MgZrSe2 in P63/mmc by SevenNet-l3i5 (machine-learned potential) -> bulk modulus K 81 GPa
ZrTi3Fe2Al6 in R3m by EAM (force field) (remark: doubtful: it relaxed to a cell whose proportions differ from the given one's by over 8%) -> bulk modulus K 107 GPa
CsBaHgSb in F-43m by PET-MAD-S 1.6+D3(BJ) (machine-learned potential) -> bulk modulus K 24 GPa
ScAu2Si2 in I4/mmm by GGA-PBEsol -> bulk modulus K 132 GPa
LiCa2SbO in P4/mmm by PBEsol+D3 -> bulk modulus K 64 GPa
In3Au3AlAs7 in R3m by MACE-MPA-0 (machine-learned potential) -> bulk modulus K 58 GPa
ZrCdZn2 in F-43m by PET-OMAD-S (machine-learned potential) -> bulk modulus K 97 GPa
Ba4Zr3PbO12 in Im-3m by SevenNet-l3i5 (machine-learned potential) -> bulk modulus K 143 GPa